Computed values

TaSe2 (tantalum diselenide) (space group P-6m2, hexagonal), gallium-on-tantalum substitution (site 3 of 3), 1 in 12 | PET-OMAD-S (machine-learned potential) (remark: doubtful: it includes the strain energy of another functional's geometry) | energy of substitution 2.57 eV